DFT results

[r²SCAN+rVV10] t-HfO2:Ba (P42/nmc) with 3.12% Ba on the cation sublattice and 1.56% charge-compensating V_O on the O sublattice, in-plane lattice fixed to the polar phase's (111) plane at +3% biaxial strain, most stable orientation of this phase, one Hf31BaO63 special quasirandom structure (remark: the tetragonal cell is distorted, and is tetragonal only on average): effective coordination number of Ba = 8.1, mean bond length of Ba = 2.651 Å, effective coordination number of Hf = 6.4, mean bond length of Hf = 2.127 Å, effective coordination number of O = 3.2, mean bond length of O = 2.131 Å
[r²SCAN+rVV10] Ba-doped antipolar orthorhombic Pbca ZrO2 with 3.12% Ba on the cation sites and 1.56% charge-compensating O vacancies on the O sites, in-plane lattice fixed to the polar phase's (111) plane at +2% biaxial strain, most stable orientation of this phase, one Zr31BaO63 special quasirandom structure: effective coordination number of Ba = 7.5, mean bond length of Ba = 2.642 Å, effective coordination number of Zr = 6.6, mean bond length of Zr = 2.157 Å, effective coordination number of O = 3.3, mean bond length of O = 2.157 Å
[r²SCAN+rVV10] SrTiO3–BaTiO3 perovskite superlattice with (110) orientation, alternating 3 and 1 cation layers, zero stress, space group Pm (remark: not checked against measurements): effective coordination number of Ba = 12.0, largest displacement of Ba from its ideal site = 0.05 Å, mean bond length of Ti = 1.952 Å, shortest bond of Ti = 1.882 Å, effective coordination number of Ti = 5.8, largest displacement of Ti from its ideal site = 0.11 Å
[r²SCAN+rVV10] monoclinic HfO2, space group P21/c, doped with barium (6.25% of cation sites) and containing 3.12% compensating oxygen vacancies, stress-free, Hf30Ba2O62 SQS supercell, one configuration: effective coordination number of Ba = 6.2, mean bond length of Ba = 2.581 Å, effective coordination number of Hf = 6.4, mean bond length of Hf = 2.115 Å, effective coordination number of O = 3.2, mean bond length of O = 2.120 Å